Simulation summary

Compound	System	Functional	Highest harmonic wavenumber [cm-1]
aqueous [Cr(NH3)5(H2O)]³⁺	octahedral, quartet	B3LYP-D4/C-PCM with no outer waters	3796
[Zr(C4H4O6)(H2O)6]²⁺ complex in water	square antiprismatic, singlet, ligand bound by 1 alcohol O and 1 carboxyl O, protonated at alcohol O and carboxyl O; ligand, in any protonation state: L-tartrate	B3LYP-D4/C-PCM with no outer waters	3828
[Hf(NH2O)(OH)(H2O)5]²⁺ complex in water	distorted dodecahedral, singlet, ligand bound by 1 O on N and 1 amine N; ligand, in any protonation state: hydroxylamine	B3LYP-D4/C-PCM with no outer waters	3828
neutral complex [Ge(OH)4] in water	tetrahedral coordination, spin singlet	B3LYP-D4/C-PCM with no outer waters	3780
[FeF4(H2O)2]⁻ dissolved in water	octahedral sextet, five unpaired electrons	B3LYP-D4/C-PCM with no outer waters	3832
neutral complex [PbCl(OH)(H2O)2] in water	singlet seesaw complex	B3LYP-D4/C-PCM with no outer waters	3831
aqueous [Au(C2H3N3)(OH)(H2O)2]²⁺	square planar, singlet, ligand bound by 1 ring N, protonated at ring N; ligand, in any protonation state: 1,2,4-triazole	B3LYP-D4/C-PCM with no outer waters	3721
aqueous [Fe(C7H6N2)(OH)(H2O)4]²⁺	octahedral, sextet, ligand bound by 1 ring N, protonated at ring N; ligand, in any protonation state: benzimidazole	B3LYP-D4/C-PCM with no outer waters	3816
[VO2F2(OH)]2- (solvent: water)	trigonal-bipyramidal coordination, total spin 0	B3LYP-D4/C-PCM with no outer waters	3796
[Pd(C3H4N2)(OH)(H2O)2]⁺ in aqueous solution	square planar, singlet, ligand bound by 1 ring N, protonated at ring N; ligand, in any protonation state: pyrazole	B3LYP-D4/C-PCM with no outer waters	3795
aqueous [NbO(C3H2O4)(OH)(H2O)2]	distorted octahedral, singlet, ligand bound by 2 carboxyl O; ligand, in any protonation state: malonate	B3LYP-D4/C-PCM with no outer waters	3836
neutral complex [Pb(NO3)(OH)(H2O)2] in water	roughly square pyramidal, singlet, ligand bound by 2 O; ligand, in any protonation state: nitrate	B3LYP-D4/C-PCM with no outer waters	3830
neutral complex [Ni(NO3)2(H2O)4] in water	octahedral, triplet, ligand bound by 2 O; ligand, in any protonation state: nitrate	B3LYP-D4/C-PCM with no outer waters	3822
aqueous [GaCl2(OH)(H2O)2]	trigonal bipyramidal, singlet	B3LYP-D4/C-PCM with no outer waters	3816
[MoO2(C6H5O7)(OH)]2- (solvent: water)	distorted octahedral, singlet, ligand bound by 1 alcohol O and 2 carboxyl O, protonated at carboxyl O; ligand, in any protonation state: citrate	B3LYP-D4/C-PCM with no outer waters	3759
neutral complex [Ge(H3SiO4)(OH)3] in water	tetrahedral, singlet, ligand bound by 1 O, protonated at O ×3; ligand, in any protonation state: silicate	B3LYP-D4/C-PCM with no outer waters	3812